[HSE] Pt2NiSi4 [#166]: density of states within about 0.2 eV of the Fermi level = 0.266 states/eV per atom
[r2SCAN+SOC] La3Pd [#62], (100) face, 10.8 Å thick film: density of states within about 0.2 eV of the Fermi level = 1.280 states/eV per atom
[r²SCAN] YIr4Ge6 [#121], (100) face, 9.9 Å thick film: density of states within about 0.2 eV of the Fermi level = 0.361 states/eV per atom
[r2SCAN+SOC] La3PdGa3Ge2 [#189], (10-10) face, 6.3 Å thick film: density of states within about 0.2 eV of the Fermi level = 0.374 states/eV per atom
[r2SCAN+rVV10] ZrTaAg [P4/nmm], (100) surface, 8.5 Å film: density of states within about 0.2 eV of the Fermi level = 0.862 states/eV per atom
[HSE] Ir3Co4Pt [#99], (110) face, 3.7 Å thick film (remark: doubtful): density of states within about 0.2 eV of the Fermi level = 0.414 states/eV per atom
[r2SCAN+SOC] V6Mo [#148], (11-20) face, 16.7 Å thick film: density of states within about 0.2 eV of the Fermi level = 1.408 states/eV per atom
[HSE] ThCr2Si2-type GdIr2Si2 (remark: not the ground state): density of states within about 0.2 eV of the Fermi level = 0.248 states/eV per atom, spin polarisation near the Fermi level = 11.61 %, largest spin moment on one atom = 7.102 μB